Computed values

At the r²SCAN+rVV10 level, PCl5 (space group P4/n) shows an energy above hull of 8 meV/atom, a cohesive energy of 2.50 eV/atom and a density of 2.25 g/cm³. Measurements on PCl5 (P4/n) find a density of 2.12 g/cm³ (tetragonal).